1. CHC(O)CC(CH)O adsorbed on Ir(100): r2SCAN+rVV10//rev-vdW-DF2 (remark: the same calculation in rev-vdW-DF2 missed its lab check) formation energy referenced to gas-phase CH4, H2O and H2 5.80 eV
2. atomic Al adsorbed on Al/Cu-terminated η2-CuAl(001) (axes b < c < a): r2SCAN+rVV10//rev-vdW-DF2 (remark: the same calculation in rev-vdW-DF2 missed its lab check) formation energy with solid elemental Al as reference 0.38 eV
3. Ni2Si (Pnma), neutral V(Ni), chemical potentials bounded by the elemental phases or spontaneous vacancy formation, competing compounds not considered: PBEsol on r2SCAN geometries (remark: not checked against measurements) energy of formation at Ni-rich chemical potentials 1.26 eV, energy of formation at Si-rich chemical potentials 0.32 eV
4. interstitial H near the interface of Al2O3 on cation-terminated In0.5Ga0.5As(001), 0.6 Å into the amorphous Al2O3 from interface 1, the upper cation-terminated (001) face of In0.5Ga0.5As against Al2O3, bonded to 1 O at charge +1, bonded to 1 O at charge -1, Fermi level at the VBM of In0.5Ga0.5As, against H2 molecules: DFT-HSE06 (remark: one site in one model; not checked against measurements) E^f (q = +1) -0.69 eV
5. interstitial B near the interface of HfO2/SiO2 on Si(001) (model 2), 0.0 Å into the amorphous SiO2 from interface 3, the second interface of SiO2 with HfO2, bonded to 2 O at charge +3, bonded to 2 Hf + 1 O at charge -1, Fermi level at the VBM of Si, against α-rhombohedral B: DFT-HSE06 (remark: one site in one model; includes a wider rearrangement of the stack; the defect moves or rebonds away from this site; not converged with the cell's size; its depth differs with its charge; not checked against measurements) E^f (q = +1) 0.01 eV
6. Cl dopant at the O site of amorphous In-Zn-O with cation ratio In:Zn = 2:1, O site initially coordinated by four In (2.05, 2.10, 2.20, 2.34 Å), Fermi level at the CBM, chemical potentials from ½Cl2 and ½O2: HSE06 (relaxed in HSE06) (remark: a learned potential made the glass; not checked against measurements; one site in one model) defect formation energy E^f[X^q] for q = +1 0.89 eV
7. atomic N adsorbed on Rh(111) precovered with 6.0 Cl per nm², 1.01 nm² cell: rev-vdW-DF2 (remark: this method missed its lab check on clean surfaces) E_form using NH3 gas and H2 gas as references 0.95 eV, change in E_ads with respect to the pristine surface (positive = less strongly bound) 0.60 eV
8. adsorbed H atom on the Si-terminated NiSi2(111) surface precovered with 5.2 CH2CHCH2/nm², lateral cell area: 1.15 nm²: rev-vdW-DF2 (remark: this method missed its lab check on clean surfaces; the surface itself rearranges; the layer has a lower arrangement that the search missed; the search may have missed a lower arrangement of the layer) formation energy w.r.t. H2 gas -0.61 eV, change in E_ads with respect to the pristine surface (positive = less strongly bound) -0.32 eV
9. CHNCH adsorbed on Pt(111): RPBE//rev-vdW-DF2 (remark: the same calculation in rev-vdW-DF2 missed its lab check) formation energy referenced to gas-phase CH4, NH3 and H2 3.98 eV
10. AlHCp adsorbed on Al-terminated Ni2Al3(10-11): optB88-vdW//rev-vdW-DF2 (remark: the same calculation in rev-vdW-DF2 missed its lab check) formation energy referenced to solid Al and gas-phase CH4 and H2 4.44 eV
11. fluorine interstitial in a-Ga2O3, site where it relaxes to a fluoride ion in charge state -1, F coordinated to two Ga atoms at 1.89 and 1.97 Å, E_F at the CBM, relative to ½F2: DD-PBE0 (remark: a learned potential made the glass; not checked against measurements; one site in one model) defect formation energy E^f[X^q] for q = -1 -4.64 eV
12. Zr(CH3O)(MeCp)(CH3) adsorbed on Al-terminated D023-ZrAl3(110): r2SCAN+rVV10//rev-vdW-DF2 (remark: the same calculation in rev-vdW-DF2 missed its lab check) formation energy ΔE_f with respect to solid zirconium and gaseous CH4, H2O and H2 4.42 eV
13. Ni(CH3CH(CH3)NCHCHNC(CH3)CH3) adsorbed on Ni/Si-terminated NiSi(010) (axes b < a < c): r2SCAN+rVV10//rev-vdW-DF2 (remark: the same calculation in rev-vdW-DF2 missed its lab check) formation energy ΔE_f with respect to solid nickel and gaseous CH4, NH3 and H2 5.67 eV
14. oxygen vacancy near the GeO2/Ge(111) interface, 2.3 Å into a-GeO2 from interface 1, 2 Ge neighbors, E_F = E_VBM(Ge), O2 molecule reference: DFT-HSE06 (remark: one site in one model; the carrier is trapped on other atoms nearby; not checked against measurements) E^f (q = -2) 5.30 eV
15. atomic Si adsorbed on Si-terminated MnP-type RhSi(011) (axes b < a < c) precovered with 12.6 Si per nm², lateral cell area: 1.58 nm²: RPBE//rev-vdW-DF2 (remark: the same calculation in rev-vdW-DF2 missed its lab check on clean surfaces; the surface itself rearranges; the search may have missed a lower arrangement of the layer) E_form using SiH4 gas and H2 gas as references 0.04 eV, change in E_ads with respect to the pristine surface (positive = less strongly bound) 0.41 eV
16. O interstitial near the Si(111) interface with SiO2, interface 2, 0.5 Å on the Si side, 2 Si coordination for charge 0, 2 Si coordination for charge -2, E_F = E_V of Si, μ referenced to O2 molecules: DFT-r2SCAN (remark: one site in one model; its depth differs with its charge; not checked against measurements) E^f (q = -2) 1.24 eV
17. SiH2Cl adsorbed on the silicon-terminated (112) face of tetragonal MoSi2 already covered with 8.1 chlorine atoms per square nanometer, lateral cell area: 1.24 nm²: optB88-vdW//rev-vdW-DF2 (remark: the same calculation in rev-vdW-DF2 missed its lab check on clean surfaces; the surface itself rearranges; the layer rearranges into a higher form than its reference, and a lower one may exist; the layer has a lower arrangement that the search missed; may include a further rebuilding of the surface) formation energy referenced to gas-phase SiH4, HCl and H2 -0.50 eV
18. RuH2(PF3)3 on the Al/Ru-terminated (110) surface of RuAl: rev-vdW-DF2 (remark: this method missed its lab check; some starts fell apart, so it may be short-lived) formation energy ΔE_f with respect to solid ruthenium and gaseous HF, PH3 and H2 -8.24 eV
19. CHC(C)NH on the Co/Si-terminated (110) surface of CoSi2: rev-vdW-DF2 (remark: this method missed its lab check) formation energy referenced to gas-phase CH4, NH3 and H2 3.65 eV
20. interstitial H near the interface of amorphous SiO2 on β-Ga2O3(-201), 5.9 Å into the amorphous SiO2 from interface 2, bonded to 1 O at charge +1, bonded to 1 Si at charge -1, Fermi level at the VBM of β-Ga2O3, against H2 molecules: HISS (remark: one site in one model; its depth differs with its charge; not checked against measurements) E^f (q = +1) -3.44 eV
21. atomic N adsorbed on Al/Cu-terminated θ-CuAl2(101): RPBE//rev-vdW-DF2 (remark: the same calculation in rev-vdW-DF2 missed its lab check; the surface itself rearranges) E_form using NH3 gas and H2 gas as references 0.14 eV
22. H interstitial near the interface between HfO2 and In-terminated InP(001), 1.3 Å into the InP from interface 2, the lower cation-terminated (001) face of InP against HfO2, bonded to 1 O at charge +1, bonded to 1 Hf + 1 In at charge -1, Fermi level at the VBM of InP, against H2 molecules: DFT-HSE06 (remark: one site in one model; not checked against measurements) E^f (q = 0) 1.70 eV
23. oxygen vacancy (V_O) in amorphous indium silicon oxide with In:Si = 5:1, mean over sites, Fermi level at the conduction band minimum, against ½O2: DFT-HSE06 (remark: a learned potential made the glass; not checked against measurements; some of its traps are shallow in r2SCAN, and may ionise in a larger cell) defect formation energy E^f[X^q] for q = 0 3.76 eV
24. COOH adsorbed on Ru(10-15) precovered with 1.2 dmpd per nm², 1.69 nm² cell, dmpd: 2,4-dimethylpentadienyl: optB88-vdW//rev-vdW-DF2 (remark: the same calculation in rev-vdW-DF2 missed its lab check on clean surfaces) formation energy referenced to gas-phase H2O, CH4 and H2 0.69 eV